Simulation summary

| Crystal | Symmetry | Case | Theory | Remark | Result |
|---|---|---|---|---|---|
| inverse perovskite Lu3InN | - | - | DFT-PBEsol | - | electron-phonon coupling constant λ 0.206; electrons' mean free path at 300 K 10.84 nm |
| cubic Li2CdIn | F-43m, #216 | with the lattice vectors of Li2IrIn | DFT-r2SCAN | - | electron-phonon coupling constant λ 0.269; electrons' mean free path at 300 K 23.43 nm |
| cubic Au7Cu | Fm-3m, #225 | - | DFT-r2SCAN | - | electron-phonon coupling constant λ 0.262; electrons' mean free path at 300 K 22.27 nm |
| cubic IrSn2 | Fm-3m, #225 | - | DFT-PBEsol | - | electron-phonon coupling constant λ 0.500; electrons' mean free path at 300 K 7.906 nm |
| orthorhombic IrPtAl2 | Cmme, #67 | - | DFT-r2SCAN | - | electron-phonon coupling constant λ 0.500; electrons' mean free path at 300 K 6.128 nm |
| Ir2ZnGa | Fm-3m | - | DFT-PBEsol | - | electron-phonon coupling constant λ 0.120; electrons' mean free path at 300 K 37.66 nm |
| orthorhombic NbMo | Amm2, #38 | - | DFT-r2SCAN | - | electron-phonon coupling constant λ 0.326; electrons' mean free path at 300 K 12.41 nm |
| orthorhombic ZrTiHfN3 | Imm2, #44 | with the lattice vectors of ZrTiNbN3 | DFT-r2SCAN | - | electron-phonon coupling constant λ 0.905; electrons' mean free path at 300 K 3.519 nm |
| ZnCuSi | F-43m | - | DFT-r2SCAN | - | electron-phonon coupling constant λ 0.371; electrons' mean free path at 300 K 13.53 nm |
| monoclinic ZrTaTi2Si4 | Pm, #6 | - | DFT-r2SCAN | - | electron-phonon coupling constant λ 0.410; electrons' mean free path at 300 K 5.824 nm |
| cubic MgHfAgZn | F-43m, #216 | - | DFT-r2SCAN | doubtful: two programs disagree under PBEsol | electron-phonon coupling constant λ 0.323 |
| tetragonal iridium oxide | P4_2/mnm, #136 | uniaxial strain ε = +2% along [100] | DFT-r2SCAN | - | electron-phonon coupling constant λ 0.168; electrons' mean free path at 300 K 15.13 nm |
| orthorhombic Ta3NbW2Ru2 | Pmm2, #25 | - | DFT-r2SCAN | - | electron-phonon coupling constant λ 0.217; electrons' mean free path at 300 K 17.25 nm |
| Ta2WTi | Fm-3m | - | DFT-r2SCAN | - | electron-phonon coupling constant λ 1.046; electrons' mean free path at 300 K 2.329 nm |
| cubic TiRuRhIn | F-43m, #216 | - | DFT-PBEsol | doubtful | electron-phonon coupling constant λ 0.048; electrons' mean free path at 300 K 44.85 nm |
| tetragonal ruthenium dioxide | P4_2/mnm, #136 | [100], [001] shear strain component = +2.25% | DFT-r2SCAN | - | electron-phonon coupling constant λ 0.616; electrons' mean free path at 300 K 5.392 nm |
| cubic YCu4Al | F-43m, #216 | with the lattice vectors of ScCu4Al | DFT-PBEsol | doubtful | electron-phonon coupling constant λ 0.092; electrons' mean free path at 300 K 23.08 nm |
| orthorhombic Hf3TaN4 | Pmm2, #25 | - | DFT-r2SCAN | - | electron-phonon coupling constant λ 0.543; electrons' mean free path at 300 K 5.520 nm |
| HfNb2Mo3 | Amm2 | on the lattice of TiNb2Mo3 | DFT-r2SCAN | - | electron-phonon coupling constant λ 0.577; electrons' mean free path at 300 K 6.290 nm |
| monoclinic MoW3 | P2/m, #10 | - | DFT-PBEsol | - | electron-phonon coupling constant λ 0.304; electrons' mean free path at 300 K 16.03 nm |
| Ti6ZnAl | Pm-3 | - | DFT-r2SCAN | - | electron-phonon coupling constant λ 0.255; electrons' mean free path at 300 K 4.939 nm |
| Mg2Pt6B | Fm-3m | - | DFT-r2SCAN | - | electron-phonon coupling constant λ 0.224; electrons' mean free path at 300 K 8.997 nm |
| cubic ScRu2Ga | Fm-3m, #225 | - | DFT-PBEsol | - | electron-phonon coupling constant λ 0.829; electrons' mean free path at 300 K 2.325 nm |
| orthorhombic VAl2 | Cmmm, #65 | with the lattice vectors of TiAl2 | DFT-PBEsol | - | electron-phonon coupling constant λ 0.441; electrons' mean free path at 300 K 3.114 nm |
| B2 CoGa | - | - | DFT-PBEsol | - | electron-phonon coupling constant λ 0.124; electrons' mean free path at 300 K 28.51 nm |
| TaV2CN2 | Cm | on the lattice of TaNb2CN2 | DFT-r2SCAN | doubtful | electron-phonon coupling constant λ 0.838; electrons' mean free path at 300 K 1.169 nm |
| monoclinic Sc2CuAl3 | Cm, #8 | with the lattice vectors of Y2CuAl3 | DFT-PBEsol | - | electron-phonon coupling constant λ 0.562; electrons' mean free path at 300 K 3.086 nm |
| HfNb2Si6 | C222 | - | DFT-r2SCAN | - | electron-phonon coupling constant λ 0.257; electrons' mean free path at 300 K 15.54 nm |
| orthorhombic Ti2WAl3 | Cmmm, #65 | - | DFT-r2SCAN | - | electron-phonon coupling constant λ 0.411; electrons' mean free path at 300 K 5.685 nm |
| orthorhombic dititanium oxide | Pnnm, #58 | - | DFT-PBEsol | - | electron-phonon coupling constant λ 0.191; electrons' mean free path at 300 K 8.642 nm |
| monoclinic PtAl3 | P2_1/m, #11 | - | DFT-PBEsol | - | electron-phonon coupling constant λ 0.595; electrons' mean free path at 300 K 6.736 nm |
| orthorhombic PtAg2Cu | Cmmm, #65 | with the lattice vectors of PtPd2Cu | DFT-PBEsol | - | electron-phonon coupling constant λ 0.119; electrons' mean free path at 300 K 36.42 nm |